Simulation summary

| Crystal | Symmetry | Case | Method | Remark | Largest long-lived local moment along one axis in paramagnetic DMFT [μ_B] | Largest unscreened (instantaneous) local moment along one axis within DMFT [μ_B] |
|---|---|---|---|---|---|---|
| monoclinic Sm2MgCoO6 | No. 14 | double counting: following, kelvin: 600 | PBEsol+DMFT at 600 K, paramagnetic | 4f moments left out | 1.0 | 1.54 |